Calculated properties

| compound | space group | functional | magnetic moment [μB per atom] |
|---|---|---|---|
| AsBe2Ge2P3 | C2 | r2SCAN+rVV10 | 0.00 |
| Hf4S | P2/c | DFT (r2SCAN) | 0.00 |